DFT results

Within PBEsol (partly with r2SCAN force constants) + T-matrix and Boltzmann transport, a P interstitial defect (P_i) in diamond-cubic germanium (Fd-3m) (N_defect = 1e20 cm^-3, charge state -1, free-carrier scattering omitted) (remark: the same calculation in r2SCAN missed its lab check on dopants that give free carriers; rough, as its electronic state depends on the k-points; the host's gap nearly or wholly closes in this functional; rough, as an atom is too loosely held to be harmonic; sensitive to a small gap between the defect's levels) is found to have a mean phonon-defect scattering rate at 0.5 THz (force-constant perturbation only) of 0.34 ns⁻¹, a mean phonon-defect scattering rate at 1 THz (force-constant perturbation only) of 51 ns⁻¹, a mean phonon-defect scattering rate at 1.5 THz (force-constant perturbation only) of 80 ns⁻¹, a mean phonon-defect scattering rate at 2 THz (force-constant perturbation only) of 89 ns⁻¹, a mean phonon-defect scattering rate at 3 THz (force-constant perturbation only) of 91 ns⁻¹ and a mean phonon-defect scattering rate at 4 THz (force-constant perturbation only) of 14 ns⁻¹. Y on C's site in C (Fd-3m) (charge +1, no free-carrier scattering, 1e20 defects/cm³) was studied in r2SCAN + T-matrix and Boltzmann transport (remark: this method missed its lab check on dopants that give free carriers; rough, as its electronic state depends on the k-points; rough, as a distortion around the defect is nearly unstable; its structure depends on the supercell's size), where its mean phonon-defect scattering rate at 4 THz (force-constant perturbation only) equals 940 ns⁻¹, its mean phonon-defect scattering rate at 6 THz (force-constant perturbation only) equals 24 ns⁻¹, its mean phonon-defect scattering rate at 8 THz (force-constant perturbation only) equals 17 ns⁻¹, its mean phonon-defect scattering rate at 12 THz (force-constant perturbation only) equals 62 ns⁻¹, its mean phonon-defect scattering rate at 16 THz (force-constant perturbation only) equals 190 ns⁻¹ and its mean phonon-defect scattering rate at 24 THz (force-constant perturbation only) equals 150 ns⁻¹. Within PBEsol (partly with r2SCAN force constants) + T-matrix and Boltzmann transport, a substitutional Br impurity at the O site (BrO) in β-gallium oxide (C2/m) (3-fold O site, two of its bonds to octahedral Ga, q = +1, without phonon-carrier scattering, defect density 1e20 cm⁻³) (remark: the same calculation in r2SCAN missed its lab check on dopants that give free carriers; the defect's scattering is probably a little low; the longest shear waves are probably too slow) is found to have a mean phonon-defect scattering rate at 1 THz (force-constant perturbation only) of 0.39 ns⁻¹. Fe on Al's site in α-Al2O3 (R-3c) (charge +1, 2 unpaired electrons, no free-carrier scattering, 1e20 defects/cm³) was studied in HSE06 (partly with r2SCAN force constants) + T-matrix and Boltzmann transport (remark: the same calculation in r2SCAN missed its lab check on dopants that give free carriers; the defect's scattering is probably a little low; leaves out scattering by the defect's spin or reorientation; the change in the bonds probably reaches beyond the atoms calculated), where its mean phonon-defect scattering rate at 2 THz (force-constant perturbation only) equals 0.26 ns⁻¹, its mean phonon-defect scattering rate at 3 THz (force-constant perturbation only) equals 1.5 ns⁻¹, its mean phonon-defect scattering rate at 4 THz (force-constant perturbation only) equals 5.6 ns⁻¹, its mean phonon-defect scattering rate at 6 THz (force-constant perturbation only) equals 43 ns⁻¹, its mean phonon-defect scattering rate at 8 THz (force-constant perturbation only) equals 54 ns⁻¹ and its mean phonon-defect scattering rate at 12 THz (force-constant perturbation only) equals 72 ns⁻¹.